{"compound": "a-SiO2 (4.1 OH/nm²)", "system": "reaction O-H* + MoCl5 → O-MoCl4* + HCl at a full inhibitor layer of methanesulfonic acid (bound by MeSO3H + OH* → CH3SO3* + H2O; 3.4 per nm²), less one molecule per cell,, in-plane cell area 1.45 nm², pressure of the gas 10 Pa", "method": "transition-state theory on r2SCAN+rVV10", "remark": "not checked against measurements; an unconfirmed saddle; one patch of a glass that a learned potential made; the separated products may be too high; the slab has a lower form; with estimated vibrations", "log10 of the net rate per site in s⁻¹ at 250 °C, for this reaction in the absence of competing ones": -9.5, "log10 of the net rate per site in s⁻¹ at 400 °C, for this reaction in the absence of competing ones": -7.6, "log10 of the net rate per site in s⁻¹ at 550 °C, for this reaction in the absence of competing ones": -6.4}